First-principles data

With HSE06, we obtain for Co2Si-type Sr₂Ge a κ_ph(300 K) along a from HSE06 Boltzmann transport calculations of 1.14 W/(m K), a lattice thermal conductivity κ_b at 300 K from HSE06 BTE calculations of 1.20 W/(m K), a component of the lattice thermal conductivity tensor along c at 300 K (DFT-HSE06, BTE) of 1.24 W/(m K), a phonon MFP at 50% of cumulative κ_L at 300 K from the HSE06 Boltzmann transport equation of 9.5 nm, a mean phonon thermal conductivity κ_ph at 300 K for isotopically pure material (Boltzmann transport, HSE06) of 1.20 W/(m K) and a 4ph share of the total scattering rate of heat-carrying phonons at 300 K (HSE06 phonon BTE) of 8.7 %. Calculations on tetragonal ordered ZnSn₀.₅Ge₀.₅P₂ (I4̄) with HSE06 yield a κ_ph(300 K) along a from HSE06 Boltzmann transport calculations of 33.08 W/(m K), a lattice thermal conductivity κ_b at 300 K from HSE06 BTE calculations of 33.08 W/(m K), a component of the lattice thermal conductivity tensor along c at 300 K (DFT-HSE06, BTE) of 32.85 W/(m K), a phonon MFP at 50% of cumulative κ_L at 300 K from the HSE06 Boltzmann transport equation of 455.9 nm, a mean phonon thermal conductivity κ_ph at 300 K for isotopically pure material (Boltzmann transport, HSE06) of 35.74 W/(m K) and a 4ph share of the total scattering rate of heat-carrying phonons at 300 K (HSE06 phonon BTE) of 9.3 %. With HSE06, we obtain for triclinic Sr₄SnN₄ (P1̄) a κ_ph(300 K) along a from HSE06 Boltzmann transport calculations of 2.89 W/(m K), a lattice thermal conductivity κ_b at 300 K from HSE06 BTE calculations of 2.48 W/(m K), a component of the lattice thermal conductivity tensor along c at 300 K (DFT-HSE06, BTE) of 2.41 W/(m K), a phonon MFP at 50% of cumulative κ_L at 300 K from the HSE06 Boltzmann transport equation of 27.2 nm, a mean phonon thermal conductivity κ_ph at 300 K for isotopically pure material (Boltzmann transport, HSE06) of 2.65 W/(m K) and a 4ph share of the total scattering rate of heat-carrying phonons at 300 K (HSE06 phonon BTE) of 7.9 %. With HSE06, we obtain for wurtzite-derived Mg₂SbN₃ (Cmc2₁) a κ_ph(300 K) along a from HSE06 Boltzmann transport calculations of 38.09 W/(m K), a lattice thermal conductivity κ_b at 300 K from HSE06 BTE calculations of 38.91 W/(m K), a component of the lattice thermal conductivity tensor along c at 300 K (DFT-HSE06, BTE) of 48.24 W/(m K), a phonon MFP at 50% of cumulative κ_L at 300 K from the HSE06 Boltzmann transport equation of 296.6 nm, a mean phonon thermal conductivity κ_ph at 300 K for isotopically pure material (Boltzmann transport, HSE06) of 43.22 W/(m K) and a 4ph share of the total scattering rate of heat-carrying phonons at 300 K (HSE06 phonon BTE) of 2.2 %.